formula, space group, system, functional, remark, result
monoclinic HfSnS₄, P2/m, -1.5% (100) biaxial strain, PBE+D3(BJ), -, d_max from S to its first coordination shell 2.619 angstrom; perpendicular strain ε⊥ along the (100) normal 1.019 %
orthorhombic Sn₂SSe, Pmn2₁, +3% (010) biaxial strain, rev-vdW-DF2, -, d_max from S to its first coordination shell 2.730 angstrom; perpendicular strain ε⊥ along the (010) normal -1.696 %
monoclinic BiS₂, C2/m, uniaxial [100] strain of +1.6%, PBEsol, -, d_max from S to its first coordination shell 2.824 angstrom; mean transverse strain ε_trans -0.554 %
CuS2, Pnnm, -, PBE, -, d_max from S to its first coordination shell 2.034 angstrom
orthorhombic Cd₂MnS₃, Imm2, uniaxial [010] strain of +2.25%, PBEsol, -, d_max from S to its first coordination shell 2.529 angstrom; mean transverse strain ε_trans -0.854 %
WSeS, Cm, +2% biaxial strain in the (001) plane, PBE+D3(BJ), -, d_max from S to its first coordination shell 2.423 angstrom; perpendicular strain ε⊥ along the (001) normal -1.058 %
alpha-CdSO₄, -, +3% (100) biaxial strain, PBE, -, d_max from S to its first coordination shell 1.519 angstrom; perpendicular strain ε⊥ along the (100) normal -2.197 %
beta-FeSO₄, -, uniaxial [001] strain of +3%, PBEsol, -, d_max from S to its first coordination shell 1.513 angstrom; mean transverse strain ε_trans -0.859 %
Mo2S3Se, C2/m, +0.8% biaxial strain in the (100) plane, PBE+D3(BJ), -, d_max from S to its first coordination shell 2.410 angstrom; perpendicular strain ε⊥ along the (100) normal -0.291 %
orthorhombic Sc₂PbS₄, Pnma, +1.2% (001) biaxial strain, PBEsol, -, d_max from S to its first coordination shell 2.642 angstrom; perpendicular strain ε⊥ along the (001) normal -1.008 %
orthorhombic In₂GaS₃, Immm, -, PBE, -, d_max from S to its first coordination shell 2.861 angstrom
monoclinic PdSeS, P2₁/c, uniaxial [001] strain of +1%, rVV10, -, d_max from S to its first coordination shell 2.413 angstrom; mean transverse strain ε_trans -0.177 %
orthorhombic Sr₂RhO₂S₂, Imm2, uniaxial [001] strain of -0.75%, PBE, -, d_max from S to its first coordination shell 2.583 angstrom; mean transverse strain ε_trans 0.194 %
monoclinic MgZn₃SSe₃, Pm, -2% (001) biaxial strain, r2SCAN, -, d_max from S to its first coordination shell 2.454 angstrom; perpendicular strain ε⊥ along the (001) normal 2.362 %
orthorhombic Ba₂YGaS₅, Cmc2₁, -0.5% (010) biaxial strain, PBEsol, -, d_max from S to its first coordination shell 2.671 angstrom; perpendicular strain ε⊥ along the (010) normal 0.615 %
orthorhombic AgCuAs₂S₂, Pmn2₁, +1% (001) biaxial strain, PBE, -, d_max from S to its first coordination shell 2.544 angstrom; perpendicular strain ε⊥ along the (001) normal -1.193 %
demicheleite-(I) (BiSI), -, uniaxial [100] strain of -1.5%, r2SCAN+D3(BJ), -, d_max from S to its first coordination shell 2.748 angstrom; mean transverse strain ε_trans 0.327 %
orthorhombic TaWMo₂S₈, Pmm2, -, PBE+D3(BJ), -, d_max from S to its first coordination shell 2.441 angstrom
monoclinic Pb₂Sn₄S₃Se₃, Pm, uniaxial [001] strain of -1.5%, PBE, doubtful, d_max from S to its first coordination shell 3.151 angstrom
Ge2SSe, Pmn21, at 1.5 GPa, rVV10, -, d_max from S to its first coordination shell 2.512 angstrom; volume change -4.498 %
monoclinic BiVS₄, P2/m, +1% (100) biaxial strain, PBE+D3(BJ), -, d_max from S to its first coordination shell 2.405 angstrom; perpendicular strain ε⊥ along the (100) normal -0.745 %
monoclinic Pt₂SSe₃, P2/m, uniaxial [010] strain of -3%, PBE+D3(BJ), -, d_max from S to its first coordination shell 2.418 angstrom; mean transverse strain ε_trans 1.315 %
FePS3, C2/m, +2.4% biaxial strain in the (001) plane, rev-vdW-DF2, not the ground state, d_max from S to its first coordination shell 2.082 angstrom; perpendicular strain ε⊥ along the (001) normal -1.124 %
orthorhombic ScCuSTe, Pmm2, uniaxial [001] strain of -2%, r2SCAN, -, d_max from S to its first coordination shell 2.444 angstrom
orthorhombic FeTaS₄, Cmmm, +0.5% (001) biaxial strain, PBE, -, d_max from S to its first coordination shell 2.492 angstrom; perpendicular strain ε⊥ along the (001) normal -0.259 %
orthorhombic CuTaS₃, Pnma, uniaxial [001] strain of -1.5%, PBEsol, -, d_max from S to its first coordination shell 2.659 angstrom
orthorhombic VFeS₂F₂, Pmm2, -, rev-vdW-DF2, -, d_max from S to its first coordination shell 2.352 angstrom
orthorhombic Sn₂S₃Se, Pmc2₁, uniaxial [010] strain of +2.4%, PBE+D3(BJ), -, d_max from S to its first coordination shell 2.635 angstrom; mean transverse strain ε_trans -0.642 %
In6TeSe2S3, Cm, -1.2% uniaxial strain along [100], PBE+D3(BJ), -, d_max from S to its first coordination shell 2.572 angstrom; mean transverse strain ε_trans 0.352 %
monoclinic TaMo₃S₆Se₂, Pm, +1% (001) biaxial strain, PBE+D3(BJ), -, d_max from S to its first coordination shell 2.439 angstrom; perpendicular strain ε⊥ along the (001) normal -0.303 %
monoclinic W₃ReS₂Se₆, Pm, +0.5% (001) biaxial strain, PBE+D3(BJ), -, d_max from S to its first coordination shell 2.422 angstrom; perpendicular strain ε⊥ along the (001) normal -0.278 %
monoclinic In₄S₃Te₃, Cm, -3% (100) biaxial strain, PBE+D3(BJ), -, d_max from S to its first coordination shell 2.668 angstrom; perpendicular strain ε⊥ along the (100) normal 2.826 %